DFT results

LAK on r2SCAN geometries run on amorphous InGaZnO₄ cooled from the melt at 270 K/ps, Ga atom (neighbours O at 1.86, 1.90, 1.95 and 1.99 Å; H at 1.72 Å; nearest metal Ga at 3.00 Å; 1.72 Å from the defect) at an O vacancy holding two H (charge +2; as one H on metal and a hydroxyl; the missing O was bonded to 2 In and 2 Ga; nearest metals Ga at 1.8 Å, In at 2.0 Å, Ga at 2.4 Å, In at 2.6 Å and In at 3.7 Å) (remark: such values missed their lab check; a learned potential made the glass) finished: ⁷¹Ga QCC (C_Q) = 15.3 MHz, quadrupolar asymmetry parameter η_Q = 0.59